Computed values

HSE gives ordered Mg<sub>0.25</sub>Hg<sub>0.75</sub>Se<sub>0.25</sub>Te<sub>0.75</sub> [Amm2, orthorhombic] a m<sub>e</sub>* of 0.03 m_0.
rVV10 gives VGe<sub>2</sub>I<sub>6</sub> [C2/m, monoclinic] a m<sub>e</sub>* of 0.40 m_0.
r²SCAN gives ordered Cs<sub>0.5</sub>K<sub>0.5</sub>Br [Fm-3m, cubic] a m<sub>e</sub>* of 0.34 m_0.
GGA-PBEsol predicts that ZrCaP<sub>2</sub>O<sub>8</sub> [C2/m, monoclinic] has a m<sub>e</sub>* of 1.52 m_0.